Q: What does r²SCAN give for a neutral In antisite on the Al site (In(Al)) (next to 11 Al and 1 In) in tetragonal Al8In (space group I4/mmm, No. 139) (supercell size: 27 atoms) (remark: doubtful)?
A: The density of states N(E) averaged over approximately E_F ± 0.4 eV is 0.413 states/eV per atom.

Q: What does PBEsol give for a film, in (100) orientation, of Ag4Mg2Sr (ca. 11 Å thick, in the ordered crystal's own setting, outermost Ag sites occupied by Pd)?
A: The WF is 4.12 eV.

Task: estimate the PBEsol result for a (10-10) slab of trigonal potassium bismuth sulfide (space group P-3m1, No. 164) (d_slab = 14.0 Å).
Answer: VBM depth below vacuum 5.01 eV

Task: estimate the HISS result for a (100) slab of tetragonal NiPt4Fe4 (space group I4/mmm, No. 139) (d_slab = 16.1 Å).
Answer: density of states N(E) averaged over approximately E_F ± 0.2 eV 0.227 states/eV per atom, degree of spin polarisation around E_F 4.66 % and largest on-site spin moment 3.458 Bohr magnetons

Q: What does LDA give for a neutral Hf vacancy (V(Hf)) (next to 6 Hf, 4 Ni and 5 Si) in orthorhombic NiPdHf3Si3 (space group Amm2, No. 38) (supercell size: 48 atoms)?
A: The density of states N(E) averaged over approximately E_F ± 0.4 eV is 0.463 states/eV per atom.

Q: What does PBEsol give for a neutral Se vacancy (V(Se)) (next to 3 Co) in monoclinic ZnCoSr2O2Se2 (space group Cm, No. 8) (32-atom simulation cell, with respect to the elemental phases) (remark: doubtful: the cell, or its vacuum, may be too small for this result)?
A: The defect formation energy is 2.80 eV.

Task: estimate the GW (G₀W₀@r²SCAN) result for Pb2Ti3O8 (space group C2/m).
Answer: calculated band gap E_g 3.59 eV

Task: estimate the PBEsol result for a (110) slab of tetragonal Zn2ZrY (space group P4/mmm, No. 123) (d_slab = 9.6 Å).
Answer: E_surf 1.36 J/m²

Q: What does HSE06 give for the (100) surface of RbK2PtO4 (space group I-4m2) (15.8 Å film)?
A: The WF is 4.88 eV.

Task: estimate the BEEF-vdW result for a (001) slab of tetragonal Ni2Co (space group I41/amd, No. 141) (d_slab = 10.3 Å) (remark: doubtful: it includes the strain energy of another functional's geometry).
Answer: E_surf 2.40 J/m²

Q: What does PBEsol give for a neutral F vacancy (V(F)) (site 1 of 3) in monoclinic GaCrInF6 (space group C2, No. 5) (supercell size: 27 atoms)?
A: The total spin moment m_s of the cell is 11 Bohr magnetons and the largest on-site spin moment is 3.208 Bohr magnetons.

Task: estimate the LDA result for Cr replacing Ge (Cr(Ge)) in tetragonal Hf2Ge (space group I4/mcm, No. 140) (substituted fraction x = 1/8).
Answer: density of states N(E) averaged over approximately E_F ± 0.4 eV 0.763 states/eV per atom, total spin moment m_s of the cell 0.012 Bohr magnetons and largest on-site spin moment 0.004 Bohr magnetons